First-principles data

Formula, Space group, Method, Excess enthalpy over a mechanical mixture of Cmc21 Ga₂S₃ and Cmc21 Ga₂Se₃ [meV per atom]
Ga₂Se₂S, Cm, vdW-DF3-opt1, 11.17